DFT results

Ba2Al2As3 in C2/m
functional: r²SCAN+rVV10
ΔE_f: -0.96 eV/atom

NH4(HCl)4Cl in I41/a
functional: r²SCAN+rVV10
ΔE_f: -0.65 eV/atom

La2Ir3AuSi4 in P-4m2
functional: r2SCAN
ΔE_f: -0.95 eV/atom

Ba2MnScTe5 in Cmc21
functional: r²SCAN+rVV10
ΔE_f: -1.44 eV/atom

ordered AgGa0.5Al0.5 in C2/c
functional: r2SCAN
ΔE_f: -0.01 eV/atom

Ba2CoPdO6 in C2/m
functional: r²SCAN+U
ΔE_f: -1.80 eV/atom

CsCuScF6 in Imma
functional: r²SCAN+U
ΔE_f: -3.24 eV/atom

ordered Rb1.5K0.5RhO3 in C2/m
functional: r2SCAN
ΔE_f: -1.17 eV/atom

MgTiWO6 in P-31c
functional: r2SCAN
ΔE_f: -2.80 eV/atom

SrMg2Pt3 in P6/mmm
functional: r2SCAN
ΔE_f: -0.83 eV/atom

Ca2Cu in Pnma
functional: r2SCAN
ΔE_f: -0.01 eV/atom

Sc2HfGaC in P4/mmm
functional: r2SCAN
ΔE_f: -0.72 eV/atom

SrAu4Al8Si in I4/mmm
functional: r2SCAN
ΔE_f: -0.54 eV/atom

BaSc2Pd9 in R-3m
functional: r2SCAN
ΔE_f: -0.56 eV/atom

YMnO3 in P63cm
functional: r²SCAN+U
ΔE_f: -3.05 eV/atom

Pr6CoBr10 in P-1
functional: r²SCAN+rVV10
ΔE_f: -1.77 eV/atom

Sr2Ga2Al in C2/m
functional: r2SCAN
ΔE_f: -0.44 eV/atom

LaNiPuO6 in P-31c
functional: r²SCAN+U
ΔE_f: -2.61 eV/atom

Ca2Ni2Zn15 in R-3m
functional: r2SCAN
ΔE_f: -0.20 eV/atom

Ra2YCo3O7 in P2/m
functional: r²SCAN+U
ΔE_f: -2.20 eV/atom

MnNi3Ga2 in P-3m1
functional: r2SCAN
ΔE_f: -0.37 eV/atom

Cs3GdP2S8 in P21
functional: r²SCAN+rVV10
ΔE_f: -1.30 eV/atom

CaLaSe2 in I41/amd
functional: r²SCAN+rVV10
ΔE_f: -2.25 eV/atom

RuRh2Pt in R-3m
functional: r2SCAN
ΔE_f: -0.02 eV/atom